Relaxed structures from a DFT study of a Si vacancy near the interface of pseudomorphic Ge on Si(001)

They can include metastable forms and reference structures, such as a clean host or a free molecule. Learned potentials proposed many of the starting structures, and made any amorphous part.

A periodic cell (Ge240Si239, charge -1, net moment 1 μB), relaxed in HSE06:
479
Lattice="12.174 12.174 0 -12.174 12.174 0 0 0 33.8162" pbc="T T T"
Ge -0.614 1.825 0.698
Ge 3.038 3.042 0.697
Ge -1.833 5.478 0.696
Ge 1.82 6.693 0.696
Ge -6.702 7.912 0.697
Ge 5.473 7.91 0.696
Ge -3.05 9.129 0.696
Ge 9.125 9.129 0.698
Ge 0.604 10.345 0.697
Ge -7.919 11.565 0.698
Ge 4.255 11.561 0.695
Ge -4.267 12.782 0.697
Ge 7.908 12.781 0.697
Ge -0.613 13.999 0.697
Ge 3.039 15.217 0.697
Ge -5.484 16.433 0.697
Ge 6.69 16.434 0.697
Ge -1.83 17.651 0.697
Ge 1.822 18.87 0.698
Ge 0.603 22.522 0.699
Ge -0.001 0.001 2.167
Ge -1.22 3.653 2.165
Ge 2.433 4.87 2.165
Ge -6.089 6.087 2.165
Ge 6.086 6.086 2.166
Ge -2.437 7.304 2.165
Ge 1.216 8.521 2.164
Ge -7.307 9.74 2.165
Ge 4.868 9.737 2.164
Ge -3.654 10.957 2.165
Ge 8.52 10.956 2.165
Ge -0.001 12.173 2.164
Ge -8.524 13.392 2.166
Ge 3.65 13.39 2.163
Ge -4.871 14.609 2.166
Ge 7.302 14.609 2.164
Ge -1.218 15.826 2.165
Ge 2.433 17.044 2.165
Ge -2.436 19.478 2.165
Ge 1.217 20.697 2.167
Ge -3.045 3.044 3.628
Ge 0.608 4.263 3.629
Ge 4.26 5.479 3.628
Ge -4.262 6.696 3.628
Ge -0.609 7.913 3.628
Ge -9.131 9.134 3.631
Ge 3.043 9.13 3.628
Ge -5.48 10.349 3.628
Ge 6.695 10.348 3.627
Ge -1.826 11.565 3.629
Ge 10.347 11.566 3.628
Ge -10.348 12.785 3.63
Ge 1.825 12.782 3.628
Ge -6.697 14.002 3.629
Ge 5.477 14 3.627
Ge -3.043 15.218 3.629
Ge 0.608 16.435 3.629
Ge 4.26 17.653 3.628
Ge -4.26 18.869 3.629
Ge -0.61 20.088 3.629
Ge 1.221 2.439 5.095
Ge -3.65 4.871 5.092
Ge 0.005 6.09 5.094
Ge 3.655 7.306 5.093
Ge -4.868 8.523 5.092
Ge 7.307 8.524 5.092
Ge -1.212 9.74 5.094
Ge -9.735 10.962 5.096
Ge 2.439 10.958 5.092
Ge -6.085 12.177 5.092
Ge 6.09 12.175 5.091
Ge -2.429 13.393 5.094
Ge 9.742 13.393 5.092
Ge 1.221 14.61 5.093
Ge -7.301 15.829 5.094
Ge 4.871 15.827 5.092
Ge -3.647 17.044 5.095
Ge 0.002 18.262 5.093
Ge 3.653 19.48 5.093
Ge -1.215 21.915 5.093
Ge -0.606 1.828 6.558
Ge 3.048 3.05 6.561
Ge -1.822 5.479 6.556
Ge 1.832 6.7 6.561
Ge -6.694 7.915 6.557
Ge 5.482 7.917 6.558
Ge -3.04 9.131 6.555
Ge 9.133 9.133 6.557
Ge 0.616 10.349 6.56
Ge -7.908 11.575 6.562
Ge 4.266 11.567 6.557
Ge -4.257 12.786 6.556
Ge 7.917 12.783 6.557
Ge -0.602 14.001 6.561
Ge 3.047 15.218 6.559
Ge -5.474 16.44 6.558
Ge 6.699 16.435 6.557
Ge -1.82 17.652 6.562
Ge 1.828 18.871 6.558
Ge 0.611 22.525 6.558
Ge 0.005 0.003 8.023
Ge -1.211 3.655 8.022
Ge 2.445 4.877 8.029
Ge -6.082 6.089 8.021
Ge 6.095 6.094 8.024
Ge -2.428 7.306 8.019
Ge 1.23 8.527 8.028
Ge -7.301 9.743 8.02
Ge 4.88 9.745 8.023
Ge -3.644 10.96 8.018
Ge 8.529 10.96 8.024
Ge 0.014 12.176 8.026
Ge -8.511 13.404 8.03
Ge 3.662 13.393 8.024
Ge -4.862 14.614 8.021
Ge 7.311 14.61 8.022
Ge -1.204 15.827 8.03
Ge 2.438 17.046 8.023
Ge -2.43 19.482 8.022
Ge 1.22 20.699 8.021
Ge -3.036 3.043 9.487
Ge 0.616 4.264 9.487
Ge 4.273 5.493 9.495
Ge -4.253 6.695 9.483
Ge -0.601 7.916 9.484
Ge -9.128 9.135 9.485
Ge 3.06 9.139 9.495
Ge -5.472 10.353 9.479
Ge 6.705 10.352 9.491
Ge -1.817 11.569 9.482
Ge 10.355 11.568 9.49
Ge -10.341 12.788 9.486
Ge 1.843 12.783 9.495
Ge -6.683 14.021 9.497
Ge 5.489 13.999 9.49
Ge -3.037 15.223 9.487
Ge 0.624 16.433 9.5
Ge 4.265 17.653 9.485
Ge -4.255 18.879 9.491
Ge -0.605 20.091 9.487
Ge 0.01 6.092 10.95
Ge -4.858 8.526 10.941
Ge -1.203 9.745 10.946
Ge -6.078 12.18 10.943
Ge -2.423 13.396 10.946
Ge 4.879 15.827 10.95
Ge 3.657 19.482 10.946
Ge 1.226 2.439 10.952
Ge -3.644 4.87 10.951
Ge 3.678 7.321 10.966
Ge 7.318 8.531 10.96
Ge -9.737 10.961 10.95
Ge 2.463 10.964 10.968
Ge 6.105 12.178 10.959
Ge 9.747 13.394 10.956
Ge 1.247 14.606 10.967
Ge -7.281 15.854 10.969
Ge -3.645 17.051 10.952
Ge 0.003 18.266 10.952
Ge -1.212 21.915 10.955
Ge -0.599 1.826 12.42
Ge -1.816 5.479 12.412
Ge 1.84 6.707 12.409
Ge -6.684 7.914 12.401
Ge 5.504 7.934 12.444
Ge -3.033 9.139 12.406
Ge 9.139 9.142 12.43
Ge 0.624 10.354 12.412
Ge -7.904 11.57 12.404
Ge 4.294 11.568 12.443
Ge -4.253 12.791 12.406
Ge 7.929 12.782 12.429
Ge -0.596 14.004 12.411
Ge -9.117 15.228 12.409
Ge 3.082 15.201 12.441
Ge 6.704 16.431 12.415
Ge -5.457 16.479 12.448
Ge -1.825 17.661 12.419
Ge 1.83 18.874 12.411
Ge 0.612 22.527 12.419
Ge -1.211 3.653 13.88
Ge 2.456 4.884 13.868
Ge -6.078 6.09 13.867
Ge 6.138 6.143 13.94
Ge -2.422 7.312 13.867
Ge 1.238 8.531 13.876
Ge -7.292 9.74 13.86
Ge 4.923 9.759 13.929
Ge -3.641 10.966 13.869
Ge 8.541 10.964 13.906
Ge 0.019 12.181 13.874
Ge 12.166 12.172 13.891
Ge -8.513 13.396 13.864
Ge 3.72 13.384 13.931
Ge -4.863 14.618 13.869
Ge 7.311 14.609 13.889
Ge -1.21 15.83 13.87
Ge 2.443 17.044 13.867
Ge -2.434 19.485 13.892
Ge 1.218 20.697 13.879
Ge -3.037 3.035 15.344
Ge 0.626 4.274 15.321
Ge 4.279 5.492 15.338
Ge -4.25 6.701 15.325
Ge -0.594 7.922 15.329
Ge -9.116 9.127 15.318
Ge 3.066 9.139 15.341
Ge -5.471 10.354 15.326
Ge -1.814 11.576 15.33
Ge -10.338 12.786 15.322
Ge 1.848 12.785 15.337
Ge -6.69 14.007 15.327
Ge -3.041 15.23 15.327
Ge 0.618 16.435 15.329
Ge 4.269 17.649 15.324
Ge -0.611 20.097 15.346
Ge 6.751 10.371 15.425
Ge 10.354 11.571 15.386
Ge 5.562 13.955 15.431
Ge -4.219 18.97 15.445
Ge 1.232 2.446 16.778
Ge -3.645 4.876 16.789
Ge 0.018 6.096 16.793
Ge 3.692 7.321 16.806
Ge -4.862 8.527 16.789
Ge -1.2 9.749 16.794
Ge -9.717 10.956 16.774
Ge 2.473 10.969 16.805
Ge -6.082 12.18 16.79
Ge -2.431 13.402 16.793
Ge 9.701 13.392 16.85
Ge 1.226 14.611 16.796
Ge -7.297 15.831 16.796
Ge 4.88 15.829 16.795
Ge -3.646 17.052 16.8
Ge 0.004 18.259 16.791
Ge 3.658 19.475 16.789
Ge -1.238 21.897 16.846
Ge 7.447 8.658 16.999
Ge 6.269 12.168 16.983
Si -0.598 1.834 18.164
Si 3.045 3.046 18.191
Si -1.815 5.48 18.191
Si 1.849 6.705 18.197
Si -6.693 7.92 18.192
Si 5.52 7.939 18.22
Si -3.034 9.135 18.192
Si 0.632 10.354 18.198
Si -7.911 11.569 18.189
Si 4.307 11.573 18.215
Si -4.259 12.786 18.194
Si -0.604 13.999 18.198
Si 3.052 15.218 18.199
Si -5.475 16.44 18.2
Si 6.697 16.452 18.191
Si -1.819 17.641 18.195
Si 1.829 18.87 18.193
Si 0.631 22.521 18.163
Si 9.264 9.358 18.547
Si 8.131 12.669 18.535
Si -1.227 3.644 19.537
Si 2.432 4.869 19.545
Si -6.09 6.095 19.544
Si -2.433 7.305 19.541
Si 1.225 8.524 19.549
Si -7.312 9.742 19.542
Si -3.655 10.958 19.544
Si 12.035 12.123 19.484
Si 0.003 12.172 19.548
Si -8.588 13.371 19.538
Si -4.896 14.601 19.547
Si 7.312 14.63 19.53
Si 2.431 17.042 19.545
Si -2.412 19.466 19.543
Si 1.206 20.694 19.538
Si 4.885 9.748 19.569
Si 3.66 13.394 19.554
Si -1.224 15.817 19.55
Si -6.081 18.264 19.556
Si 9.884 11.383 20.335
Si 0.597 4.256 20.89
Si 4.258 5.474 20.9
Si -4.262 6.696 20.899
Si -0.608 7.912 20.9
Si 3.046 9.132 20.914
Si -5.485 10.347 20.898
Si 6.724 10.361 20.892
Si -1.829 11.564 20.901
Si -10.46 12.745 20.865
Si 1.827 12.784 20.904
Si -6.743 13.984 20.891
Si 5.49 14.014 20.897
Si -3.062 15.21 20.901
Si 9.114 15.224 20.902
Si 0.603 16.429 20.904
Si 4.256 17.653 20.901
Si -4.247 18.867 20.9
Si -0.61 20.064 20.911
Si 3.03 21.301 20.892
Si 9.66 13.234 22.037
Si -1.36 21.979 22.051
Si 1.173 2.408 22.232
Si 7.297 8.525 22.238
Si -9.79 10.951 22.233
Si 6.08 12.17 22.239
Si -3.654 4.872 22.258
Si -0.009 6.08 22.252
Si 3.644 7.298 22.258
Si -4.877 8.52 22.254
Si -1.224 9.736 22.256
Si 2.426 10.956 22.26
Si -6.113 12.168 22.251
Si -2.448 13.387 22.257
Si 1.211 14.605 22.26
Si -7.329 15.813 22.253
Si 4.863 15.826 22.257
Si -3.666 17.037 22.258
Si 0.001 18.25 22.265
Si 3.641 19.478 22.252
Si -0.705 1.744 23.488
Si 0.491 22.527 23.497
Si 3.007 3.023 23.592
Si -1.835 5.474 23.611
Si 1.814 6.688 23.609
Si -6.707 7.911 23.607
Si 5.471 7.91 23.602
Si -3.052 9.125 23.612
Si 9.13 9.133 23.565
Si 0.599 10.345 23.614
Si -7.953 11.558 23.592
Si 4.254 11.564 23.604
Si -4.282 12.776 23.608
Si 7.915 12.778 23.563
Si -0.62 13.997 23.613
Si 3.036 15.219 23.614
Si -5.497 16.424 23.608
Si 6.69 16.436 23.609
Si -1.836 17.646 23.611
Si 1.818 18.866 23.614
Si -1.254 3.591 24.899
Si 8.509 10.952 24.932
Si 12.133 12.16 24.91
Si 7.301 14.594 24.942
Si -2.45 19.486 24.945
Si 1.154 20.719 24.904
Si 2.413 4.851 24.955
Si 6.07 6.08 24.961
Si -2.442 7.299 24.969
Si 1.208 8.516 24.966
Si -7.332 9.739 24.954
Si 4.863 9.736 24.958
Si -3.669 10.951 24.965
Si -0.013 12.171 24.97
Si -8.545 13.383 24.956
Si 3.643 13.389 24.966
Si -4.886 14.602 24.967
Si -1.229 15.822 24.97
Si 2.426 17.043 24.973
Si 6.077 18.259 24.966
Si 0.571 4.223 26.281
Si 4.241 5.466 26.314
Si -4.272 6.693 26.323
Si -0.618 7.907 26.324
Si 3.037 9.126 26.318
Si -5.502 10.344 26.316
Si 6.693 10.346 26.308
Si -1.841 11.561 26.324
Si 10.328 11.559 26.299
Si -10.387 12.769 26.287
Si 1.816 12.78 26.324
Si -6.717 13.992 26.317
Si 5.476 13.995 26.311
Si -3.057 15.212 26.323
Si 9.117 15.207 26.306
Si 0.598 16.432 26.326
Si 4.252 17.651 26.325
Si -4.272 18.869 26.309
Si -0.628 20.086 26.307
Si 2.993 21.309 26.283
Si 1.196 2.419 27.659
Si -3.661 4.86 27.67
Si -0.019 6.059 27.655
Si 3.639 7.295 27.672
Si -4.886 8.521 27.675
Si 7.293 8.519 27.67
Si -1.229 9.734 27.68
Si -9.766 10.955 27.659
Si 2.426 10.952 27.678
Si -6.104 12.17 27.676
Si 6.08 12.169 27.671
Si -2.447 13.387 27.682
Si 9.727 13.382 27.665
Si 1.208 14.606 27.682
Si -7.319 15.819 27.675
Si 4.865 15.82 27.675
Si -3.664 17.044 27.673
Si -0.014 18.264 27.672
Si 3.622 19.488 27.657
Si -1.234 21.912 27.666
Si -0.624 1.818 29.028
Si 3.023 3.033 29.023
Si -1.838 5.47 29.03
Si 1.808 6.679 29.02
Si -6.72 7.915 29.023
Si 5.467 7.907 29.029
Si -3.058 9.128 29.035
Si 9.119 9.127 29.03
Si 0.599 10.343 29.036
Si -7.936 11.56 29.024
Si 4.254 11.562 29.033
Si -4.276 12.779 29.036
Si 7.904 12.779 29.031
Si -0.619 13.996 29.039
Si 3.038 15.214 29.035
Si -5.49 16.432 29.031
Si 6.689 16.43 29.033
Si -1.837 17.652 29.033
Si 1.812 18.869 29.031
Si 0.591 22.518 29.027
Si -1.227 3.646 30.389
Si 2.423 4.861 30.386
Si 6.078 6.084 30.391
Si -2.445 7.299 30.389
Si 1.205 8.509 30.384
Si -7.32 9.739 30.388
Si 4.861 9.734 30.39
Si -3.663 10.954 30.395
Si 8.513 10.953 30.391
Si -0.008 12.17 30.395
Si 12.163 12.17 30.39
Si -8.536 13.387 30.387
Si 3.646 13.387 30.393
Si -4.88 14.607 30.392
Si 7.298 14.605 30.392
Si -1.226 15.826 30.393
Si 2.427 17.043 30.389
Si 6.073 18.262 30.383
Si -2.444 19.478 30.392
Si 1.206 20.696 30.39
Si 0.599 4.256 31.75
Si 4.25 5.473 31.747
Si -4.274 6.694 31.747
Si -0.619 7.908 31.75
Si 3.033 9.122 31.746
Si -5.491 10.346 31.75
Si -6.708 13.997 31.748
Si 6.687 10.344 31.751
Si -1.835 11.563 31.754
Si 10.339 11.562 31.752
Si -10.359 12.779 31.751
Si 1.82 12.779 31.753
Si 5.472 13.997 31.753
Si -3.052 15.216 31.752
Si 9.123 15.214 31.752
Si 0.602 16.434 31.751
Si 4.253 17.651 31.75
Si -4.269 18.867 31.751
Si -0.617 20.086 31.752
Si 3.032 21.303 31.751
Si 1.211 2.432 33.106
Si -3.66 4.869 33.103
Si -0.007 6.084 33.105
Si 3.646 7.3 33.104
Si -4.877 8.521 33.104
Si 7.298 8.52 33.106
Si -1.224 9.736 33.106
Si -9.746 10.956 33.107
Si 2.428 10.95 33.103
Si -6.095 12.173 33.105
Si 6.081 12.171 33.106
Si -2.441 13.39 33.107
Si 9.734 13.39 33.107
Si 1.213 14.607 33.106
Si -7.312 15.823 33.105
Si 4.864 15.825 33.105
Si -3.658 17.042 33.107
Si -0.005 18.261 33.107
Si 3.646 19.478 33.105
Si -1.223 21.912 33.108
